First-principles data

crystal; symmetry; method; intraband plasma frequency [eV]; root mean square (RMS) electron velocity on the Fermi surface [×10⁵ m/s]; ρ0λ product [×10⁻¹⁶ Ω m²]
cubic intermetallic Ba₂MgSn; Fm3̄m, No. 225; r2SCAN; 1.92; 5.90; 86.0